Simulation summary

interstitial O$_2$ molecule in a-InGaO with In:Ga = 1:1, void-adjacent site where it sits as triplet O$_2$ in charge state 0, neither O bonded to a metal by DD-PBE0 (remark: a learned potential made the glass; not checked against measurements, and a related check on crystals missed; one site in one model) -> effective correlation energy U 0.05 eV
a-SiOₓ (x = 1.5, Si$_{44}$O$_{66}$ model), reaction Si-Si + HF → Si-F + H-Si of one molecule with one Si-Si bond, one typical site, d(Si–Si) = 2.32 Å, attacked Si bound to 3 O + 1 Si, leaving Si to 2 O + 2 Si, ∠(attacked–leaving–neighbor) = 97°, 109°, 130° by PBE0-D3(BJ) on r2SCAN+rVV10 geometries (remark: not checked against measurements; the glass is a bond-switching model) -> pre-reactive complex energy relative to the separated reactants (free molecule and empty glass) 0.01 eV
Ga-Zn-O in the amorphous phase (Ga:Zn at. ratio 1:1), O atom (neighbours Ga at 1.84 Å (which has 3 O), Zn at 1.90 Å (4 O), Zn at 1.94 Å (4 O); 5.69 Å from the defect) at an O vacancy holding one H (charge 0; as H on metal; the missing O was bonded to 1 Ga and 3 Zn; nearest metals Zn at 1.7 Å, Zn at 2.0 Å, Ga at 2.2 Å, Zn at 2.3 Å and Ga at 3.3 Å) by HSE06 on r2SCAN geometries (remark: a learned potential made the glass; this form is never the stable one in HSE06) -> s contribution to the local spin moment in the PAW sphere 0.006 electrons, spin-up minus spin-down p occupancy of the atom's PAW sphere 0.054 electrons
reaction Cu(C2H4)* → Cu* + C2H4* on Al-terminated θ-CuAl2(001) by optB88-vdW//rev-vdW-DF2 (remark: this method puts whole depositions too far uphill; the surface itself rearranges) -> reaction energy for separately adsorbed reactants and products -0.29 eV
P21/c Hf$_{0.5}$Zr$_{0.5}$O$_2$ with 12.5% of the cations replaced by Al, charge-balanced by O vacancies at 3.12% site concentration, ε$_{xx}$ = ε$_{yy}$ = +2% referred to the polar phase's (111) plane, this phase's own lowest-energy orientation, one SQS realization, Hf$_{14}$Zr$_{14}$Al$_4$O$_{62}$ by r2SCAN+rVV10 -> average Born effective charge of Al 3.38 e, average Born effective charge of Hf 5.09 e, average Born effective charge of Zr 5.15 e, average Born effective charge of O -2.53 e
clean (111) surface of copper in comparison with amorphous HfO$_2$ bearing 6.7 OH per square nanometer, initial uptake of dichlorobis(cyclopentadienyl)hafnium after the inhibitor butanethiol (100 Pa; a layer with a one-molecule gap in each cell wherever it stays), P$_{prec}$ = 10 Pa by transition-state theory on rev-vdW-DF2//r2SCAN+rVV10 (no better than guessing on published processes) (remark: this method missed its lab check on sticking probabilities; first steps on ideal surfaces, not a film's selectivity; one patch of a glass that a learned potential made; the limits are for a further step that takes 1 s or no time; this approach missed its lab check on selectivity; uptake on Cu(111) is rough; uptake on HfO2 is rough) -> minimum log10 ratio of the uptake rate on Cu(111) to that on HfO$_2$ at 150 °C -30.2, minimum log10 ratio of the uptake rate on Cu(111) to that on HfO$_2$ at 250 °C -27.2, upper bound on log10 of the uptake-rate ratio, Cu(111) to HfO$_2$, at 150 °C -27.6, upper bound on log10 of the uptake-rate ratio, Cu(111) to HfO$_2$, at 250 °C -22.8
YMgIn in P-62m, hexagonal, geometry optimized at the r²SCAN level by PBEsol + Boltzmann transport with a constant mean free path (remark: the same calculation in r2SCAN missed its lab check; the mean Hall coefficient's sign depends on the scattering that is assumed; so anisotropic that a polycrystal's value can lie far from the mean) -> ordinary low-field Hall coefficient R$_H$ for B ∥ a at 295 K (negative for electrons) -42.5 ×10⁻¹⁰ m³/C, R$_H$ (ordinary, B → 0, B ∥ c, T = 295 K, negative if electron-like) 17.0 ×10⁻¹⁰ m³/C, 295 K ordinary Hall coeff. (low field, avg. over directions, − for electrons, + for holes) -22.7 ×10⁻¹⁰ m³/C
CsCl-type SrCd, geometry optimized at the r²SCAN level by HSE06 + Boltzmann transport with a constant mean free path (remark: not checked against measurements) -> three-axis average of the transverse orbital MR at a field-mean free path product of 100 T nm 1.5 %, three-axis average of the transverse orbital MR at a field-mean free path product of 1000 T nm 32 %, longitudinal orbital MR ratio [ρ(B) − ρ(0)]/ρ(0) at Bℓ = 100 T nm, three-axis mean 0.37 %, longitudinal orbital MR ratio [ρ(B) − ρ(0)]/ρ(0) at Bℓ = 1000 T nm, three-axis mean 6.9 %
CH$_2$CH adsorbed on the Rh(211) surface by rev-vdW-DF2 -> minimum bond length from adsorbed-species carbon to surface rhodium 2.00 Å, longest C–H bond in the adsorbed species 1.10 Å, C–C bond distance in the adsorbate 1.41 Å
first transition state in the aqueous cleavage of the Si-H bond of SiH(SiH3)2-H (a cluster model of silicon) by NH2O⁻, 3 further explicit waters, etchant at 1 mol/L, associative path; at this point: Si-O forms by B3LYP-D4/C-PCM -> Si-H bond distance (bond to the leaving group) 1.518 Å, magnitude of the imaginary frequency ν‡ 37 cm-1, length of the forming Si–O bond 2.433 Å, ∠(incoming group···central atom–leaving group) 178 °
In-Ga-O in the amorphous phase (In:Ga at. ratio 2:1), O atom (bonded to 1 In and 2 Ga; 2.81 Å from the defect) at interstitial H (charge -1; as H on metal; nearest metals In at 1.9 Å, Ga at 2.4 Å, In at 2.6 Å, Ga at 2.9 Å and In at 3.0 Å) by HSE06 on r2SCAN geometries (remark: such values missed their lab check; a learned potential made the glass; usually not the lowest form at this charge) -> C_Q (e²qQ/h) of ¹⁷O -4.69 MHz
beta-silicon carbide, C-site N, BTE-RTA, T = 300 K, q = +1, n$_{def}$ = 1e20 cm⁻³, carrier-phonon scattering not included by r2SCAN + T-matrix and Boltzmann transport (remark: this method missed its lab check on dopants that give free carriers; the defect's scattering is probably a little low; the change in the bonds probably reaches beyond the atoms calculated) -> vibrational frequency below which modes carry 50% of the phonon heat flux 5.2 THz, MFP at the 50% point of the phonon thermal conductivity accumulation function 620 nm
zincblende gallium arsenide, Ga-site Si, charge state +1, free-carrier scattering neglected, defect concentration 1 × 10²⁰ cm⁻³ by PBEsol (partly with r2SCAN force constants) + T-matrix and Boltzmann transport (remark: the same calculation in r2SCAN missed its lab check on dopants that give free carriers; the defect's scattering is probably a little low) -> lattice thermal conductivity (LTC) at T = 200 K 46.7 W/(m·K), lattice thermal conductivity (LTC) at T = 400 K 22.6 W/(m·K), lattice thermal conductivity (LTC) at T = 600 K 14.5 W/(m·K)
clean m-HfO$_2$(-111), N atom (in C4H12NSi; bonded to H, C and Si, and to Hf of the surface) of reacted SiH2(NHtBu)2 (split into C4H12NSi (on Hf and O) and C4H10N (on Hf)), θ = 0.76 nm⁻² by r2SCAN+rVV10 (remark: other products may be lower) -> r(N-H) 1.02 Å, r(N-C) 1.51 Å, r(N-Si) 1.77 Å, distance from adsorbate N to the bonded surface Hf atom 2.48 Å, perpendicular height above the outermost heavy atom of the adsorbate-free substrate 1.6 Å
amorphous multicomponent oxide with In, Ga and Zn cations in a mole ratio of 2:1:1, O atom (neighbours Ga at 1.82 Å (which has 4 O), Zn at 1.88 Å (4 O), Zn at 2.01 Å (4 O), Ga at 2.22 Å (5 O); 3.53 Å from the defect) at an O vacancy (charge +2; the missing O was bonded to 2 In and 2 Zn; nearest metals Zn at 1.8 Å, Zn at 2.1 Å, In at 2.3 Å, In at 2.7 Å and Ga at 3.3 Å) by HSE06 ΔSCF on r2SCAN geometries (remark: not checked against measurements; a learned potential made the glass; includes a lasting rearrangement of the glass; without the cell's charged background, about 0.2 eV higher per unit of positive charge) -> O 1s core-level binding energy shift relative to the O average in the defect-free film 0.34 eV
copper (Cu) in Fm-3m, cubic, [011] step on the (100) surface, unreconstructed monatomic step, vicinal (11 -1 1) surface, terrace width 13.9 Å, Cu atom with coordination number 7 (cutoff 3.03 Å) by PBEsol -> atomic shift from the bulk-truncated position perpendicular to the vicinal plane (positive toward the vacuum) -0.12 Å, average change from bulk in the lengths of bonds to neighboring atoms -1.8 %, occupied d-band center relative to the Fermi level -2.41 eV
h-boron nitride in P6$_3$/mmc, hexagonal, B-site Pd by r2SCAN+rVV10 with HSE06 band edges (remark: less sure for a partly filled d or f shell; an unsure finite-size correction; the host's gap may be too narrow) -> ε(-2/-3) − E$_v$ 5.04 eV, E$_c$ − ε(-2/-3) 0.47 eV
SiOCH model surface of methylated a-SiO$_2$ (2.8 Si-CH$_3$/nm², 1.4 OH/nm²), reaction OH* + iPrOH → OiPr* + H2O (iPrOH = isopropanol), slab cell with a surface area of 1.45 nm² by rev-vdW-DF2//r2SCAN+rVV10 (remark: r2SCAN+rVV10 missed its lab check on barriers; one patch of a glass that a learned potential made; the slab may have a lower form) -> E$_a$ from the adsorbed state 1.33 eV, energy of the transition state with respect to the separated reactants 0.54 eV
an isolated pair of neutral C and Zn atoms, lowest electronic state found, positive if the Zn end is positive by scalar-relativistic r2SCAN -> permanent dipole moment (PDM) at R = 0.125 Å -0.34 D, permanent dipole moment (PDM) at R = 0.15 Å 0.02 D, permanent dipole moment (PDM) at R = 0.2 Å 0.12 D, permanent dipole moment (PDM) at R = 0.25 Å -0.14 D, permanent dipole moment (PDM) at R = 0.3 Å -0.49 D, permanent dipole moment (PDM) at R = 0.35 Å -0.87 D
Si-C bond breaking in the SiF$_3$-CH$_2$SiH$_3$ model cluster for SiC or SiCO (etch species: OH⁻, solvent: water), 3 extra explicit H2O, [etchant] = 1 M, associative pathway by DLPNO-CCSD(T)/CBS//B3LYP-D4 plus ωB97M-V/SMD solvation (remark: this method missed its lab check; the change with temperature is unreliable) -> log10 of the Eyring rate constant per bond (s⁻¹) at 80 °C and 1 M etchant -8.9
ditantalum silicide (Ta$_2$Si) in I4/mcm, tetragonal, exchange of a host Ta atom with a neighboring Ta vacancy, 3.23 Å hop along (0, -0.33, 0.5) in fractional coordinates by RPBE (remark: not checked against measurements) -> migration barrier 4.34 eV
monoclinic (P21/c) Hf0.5Zr0.5O2 with Ba on 3.12% of the cation sites and compensating vacancies on 1.56% of the O sites, clamped to the polar phase's (001) plane at +1% biaxial strain, in its own lowest orientation, one quasi-random Zr16Hf15BaO63 cell by r2SCAN+rVV10 -> mean Bader charge on Ba atoms 1.54 e, mean Bader charge on Hf atoms 2.72 e, mean Bader charge on Zr atoms 2.68 e, mean Bader charge on O atoms -1.35 e
P21/c ZrO$_2$ with 12.5% of the cations replaced by Dy, charge-balanced by O vacancies at 3.12% site concentration, zero stress, one Zr$_{28}$Dy$_4$O$_{62}$ special quasirandom structure (SQS) by PBEsol (remark: not checked against measurements; a more distorted form of the stress-free polar phase is lower) -> E − E_Pca2_1 -41.5 meV per formula unit
the reaction H2* + Cl* → HCl* + H* on Al-terminated Al3Ta(110) by rev-vdW-DF2 (remark: not checked against measurements) -> reaction energy for separately adsorbed reactants and products 1.46 eV
Sn(NMe2)4 adsorbed on W(110), with half a layer of O in threefold hollows (2×1), coverage 0.88 × 10¹⁴ cm⁻², molecular state by vdW-DF2 (remark: at best metastable, as a reacted form is lower in r2SCAN+rVV10) -> min. d(N–W), adsorbate N to surface W 2.44 Å
near-interface Si dangling bond with three C back-bonds at nitrided SiO$_2$ on polar-face 4H-SiC, 0.7 Å into the 4H-SiC from interface 1, the Si face, (0001), of 4H-SiC against nitrided SiO2 by HSE06 (remark: one site in one model) -> integrated spin density in charge state 0 1 μB, Si–C bond length, the shortest bond of the Si atom, in charge state 0 1.895 Å, IAO charge on the silicon atom (q = 0) 0.75 e, maximum on-site spin moment from Hirshfeld partitioning, on Si, charge state 0 0.59 μB
*AlF$_2$I → *AlFI + *F on the Al/Rh-terminated RhAl(110) facet by harmonic transition-state theory on optB88-vdW//rev-vdW-DF2 (remark: the same calculation in rev-vdW-DF2 missed its lab check on barriers) -> log10 of the reaction probability per gas-surface collision at 300 °C 0.0
gaseous HfCp(NMe2), name: (cyclopentadienyl)(dimethylamido)hafnium by ωB97M-V//ωB97X-D3(BJ) -> Hf 5d contribution to the orbital occupied by the extra electron at the optimized anion geometry 77 %, C 2p contribution to the orbital occupied by the extra electron at the optimized anion geometry 12 %, Hf 6s contribution to the orbital occupied by the extra electron at the optimized anion geometry 6 %, RMS radius of the excess-electron orbital in the relaxed anion 1.8 Å
otherwise clean Si(001)-(2×1) with a Ge top layer, reaction SiCl2* → SiCl* + Cl* (decomposition of an adsorbed fragment; the group's Cl moves to a surface Ge atom that is bonded to its site) bridging neighbouring atoms of two dimers in one row (Ge and Ge), lateral cell area of 2.36 nm² by r2SCAN+rVV10 (remark: the reference surface relaxed to a lower form) -> zero-point correction to the activation barrier -0.02 eV, change in the calculated reaction energy on including ZPE -0.01 eV
amorphous Al2O3 with 7.2 OH per nm², surface O atom (bonded to 3 Al; 3.3 Å below the adsorbate-free surface's top heavy atom) beside intact adsorbed AlMe2(OiPr), coverage 0.90 per nm² by r2SCAN ΔSCF on r2SCAN+rVV10 geometries (remark: its lab check passed, but had no case like this; one small patch, and a learned potential made the glass; the surface is metastable, as it has a lower form; a bond of the surface opens) -> oxygen 1s ionisation energy referred to the adsorbate-free surface's vacuum level after calibration against a single measured line 536.83 eV, O 1s CLS relative to the substrate component 0.80 eV, initial-state contribution to the substrate-referenced oxygen 1s binding-energy shift 0.86 eV, final-state (screening) contribution to the O 1s binding energy shift from the substrate line -0.06 eV
clean RuAl(110), Cl atom (bonded to Al and 2 Ru of the surface; one of 2 alike) of reacted SnCl4 (split into Cl2Sn (on Ru) and 2 × Cl (on Al and Ru)), θ = 1.00 nm⁻² by PBEsol ΔSCF on r2SCAN+rVV10 geometries (remark: not checked against measurements; other products may be lower) -> Cl 2p3/2 XPS chemical shift referenced to Cl bonded to Sn in the free SnCl$_4$ molecule after addition of the adsorbate-free surface's work function -2.49 eV
amorphous In-Ga-Zn oxide (In:Ga:Zn = 1:3:2), O atom (bonded to 1 Ga and 3 Zn; 3.97 Å from the defect) at an O vacancy (charge 0; the missing O was bonded to 2 Ga and 1 Zn; nearest metals Ga at 1.5 Å, Ga at 1.8 Å, Zn at 2.7 Å, Ga at 3.4 Å and Zn at 3.5 Å) by r²SCAN (remark: such values missed their lab check; a learned potential made the glass; the sign means little, as η is near 1) -> C_Q (e²qQ/h) of ¹⁷O -2.43 MHz, EFG tensor asymmetry 0.93